Calculated properties

| formula | symmetry | case | method | remark | result |
|---|---|---|---|---|---|
| rutile titanium dioxide | - | Ir on the Ti site (Ir<sub>Ti</sub>), net spin 3 μB at charge +2 and 2 μB at charge +1 | DD-r2SCAN | depends on the cell's size; such barriers missed their lab check, and real ones can be far lower | non-radiative electron-capture barrier by Marcus theory, starting from charge state +2 0.73 eV |
| silicon | - | S–Te defect pair (S<sub>Si</sub>–Te<sub>Si</sub>), net spin 1 μB at charge +1 and 0 μB at charge 0 | HSE06 hybrid DFT | depends on the cell's size; such barriers missed their lab check, and real ones can be far lower | non-radiative electron-capture barrier by Marcus theory, starting from charge state +1 0.10 eV |
| alpha-quartz SiO2 | P3221 | Al on Si's site next to interstitial H, net spin 0 μB at charge 0 and 1 μB at charge -1 | HSE06 hybrid DFT | one charge is never the lowest (negative U); other motions may carry the capture; one vibration describes it poorly; from an extrapolated curve; such barriers missed their lab check, and real ones can be far lower | Marcus barrier for valence-band hole capture by the -1 charge state 0.42 eV |
| monoclinic HfO2 | P21/c | Ca on Hf's site next to interstitial F, net spin 1 μB at charge -2 and 0 μB at charge -3, in a metastable form at charge -2 | HSE06 hybrid DFT | one charge is never the lowest (negative U); from an extrapolated curve; such barriers missed their lab check, and real ones can be far lower | non-radiative electron-capture barrier by Marcus theory, starting from charge state -2 0.80 eV |